DFT results

Formula, System, Method, Remark, Electronic energy of reaction [eV], "Free energy of reaction, ΔG_r, at 200 °C and a partial pressure of 1 bar for each gas [eV]", "Free energy of reaction, ΔG_r, at 300 °C and a partial pressure of 1 bar for each gas [eV]", "Free energy of reaction, ΔG_r, at 400 °C and a partial pressure of 1 bar for each gas [eV]"
the reaction Ni(iPr-dad)2(g) + 4 SiH3Cl(g) → NiSi2(s) + iPr-dad(g) + CH3CHCH2(g) + CH2CCH2(g) + 2 SiCl2(g) + 2 HCN(g) + 8 H2(g), "iPr-dad: 1,4-diisopropyl-1,4-diazabutadiene", RPBE//rev-vdW-DF2, "this method missed its lab check, putting depositions too far uphill", 5.99, -2.00, -3.44, -4.88
the reaction Mo(PF3)6(g) + 18 HCOOH(g) → Mo(s) + 18 CO2(g) + 6 PH3(g) + 18 HF(g), -, r2SCAN+rVV10//rev-vdW-DF2, "this method missed its lab check, putting depositions too far uphill", 14.02, -3.19, -6.30, -9.42
reaction Ti(N(CH3)2)4(g) + 7 AlH3(N(CH3)3)(g) → Al3Ti(s) + 4 AlH2(N(CH3)2)(g) + 7 N(CH3)3(g) + 13/2 H2(g), -, optB88-vdW//rev-vdW-DF2, "this method missed its lab check, putting depositions too far uphill", 3.12, -3.10, -4.28, -5.47
rhodium deposition via RhF₆(g) + 3 H₂(g) → Rh(s) + 6 HF(g), -, optB88-vdW//rev-vdW-DF2, "this method missed its lab check, putting depositions too far uphill", -6.94, -8.14, -8.47, -8.79
reaction Ni(iPr-dad)2(g) + 2 SiH3Cl(g) → NiSi(s) + 10/3 CH3CHCH2(g) + SiCl2(g) + 2 CH3CN(g) + 2 HCN(g) + 5 H2(g), "iPr-dad: 1,4-diisopropyl-1,4-diazabutadiene", optB88-vdW//rev-vdW-DF2, "this method missed its lab check, putting depositions too far uphill", 7.01, -1.92, -3.53, -5.15
reaction Cu(hfac)(vtms)(g) + 3/2 [AlCl3]2(g) + 7/2 H2(g) → CuAl2(s) + Al(hfac)Cl2(g) + vtms(g) + 7 HCl(g), "hfac: hexafluoroacetylacetonate, vtms: vinyltrimethylsilane, SiC5H12", r2SCAN+rVV10//rev-vdW-DF2, "this method missed its lab check, putting depositions too far uphill", 6.86, 4.57, 4.10, 3.64
reaction Ir(acac)(CO)2(g) + N2H4(g) → Ir(s) + 1/2 C2H4(g) + 2 HCN(g) + 4 CO(g) + 7/2 H2(g), acac: acetylacetonate, r2SCAN+rVV10//rev-vdW-DF2, "this method missed its lab check, putting depositions too far uphill", 7.71, 1.07, -0.07, -1.21
reaction 23 NiSi(s) + Ni(Me-amd)2(g) → 12 Ni2Si(s) + Si3N4(s) + 8 SiC(s) + 9 H2(g), "Me-amd: N,N'-dimethylacetamidinate", r2SCAN+rVV10//rev-vdW-DF2, "this method missed its lab check, putting depositions too far uphill", -9.90, -15.35, -16.11, -16.86
reaction 6 Al(CH3CH(CH2)CH3)3(g) + Ru(dmbd)(CO)3(g) → RuAl6(s) + dmbd(g) + 9 CH3CH(CH3)CH3(g) + 9 CH3C(CH2)CH3(g) + 3 CO(g), "dmbd: 2,3-dimethylbutadiene", optB88-vdW//rev-vdW-DF2, "this method missed its lab check, putting depositions too far uphill", 1.49, -9.86, -12.08, -14.26
reaction 4 Ru(acac)3(g) + 26 Al(CH3)2Cl(g) + 12 H2(g) → Ru4Al13(s) + 13 Al(CH3)Cl2(g) + 6 CH3CCC(CH3)O(g) + 6 CH3CHO(g) + 6 CH3CCH(g) + 39 CH3(g) + 12 H2O(g), acac: acetylacetonate, r2SCAN+rVV10//rev-vdW-DF2, "this method missed its lab check, putting depositions too far uphill", 79.27, 46.26, 40.02, 33.86
the reaction 5 Rh(acac)3(g) + 3 SiHCl3(g) + 21/2 H2(g) → Rh5Si3(s) + 15 CH3CCH(g) + 15 CH2CO(g) + 9 HCl(g) + 15 H2O(g), acac: acetylacetonate, rev-vdW-DF2, "this method missed its lab check, putting depositions too far uphill", 47.67, 15.11, 8.83, 2.63
reaction 28 TiAl(s) + Al(C2H5)3(g) → 29/2 TiAl2(s) + 15/2 TiH2(s) + 6 TiC(s), -, RPBE//rev-vdW-DF2, "this method missed its lab check, putting depositions too far uphill", -11.81, -10.41, -9.89, -9.38